Formula & Space group & Functional & Remark & Result \\
\hline
ordered Ga$_{0.25}$Al$_{0.75}$As$_{0.25}$P$_{0.5}$Sb$_{0.25}$ & Amm2 & DFT (r2SCAN) & - & direction-averaged hole mass m$_{h}$ (harmonic mean) 0.272 m_0; frequency of the highest optical mode at Γ in the computed cell 415.9 cm^-1; mixing energy relative to GaAl$_{3}$As$_{3}$Sb and GaAl$_{3}$P$_{3}$Sb in the Amm2 structure -2.448 meV per atom \\
Ta$_{2}$BaSe$_{6}$ & P$\bar{3}$1m & DFT (PBEsol) & doubtful & direction-averaged hole mass m$_{h}$ (harmonic mean) 0.387 m_0 \\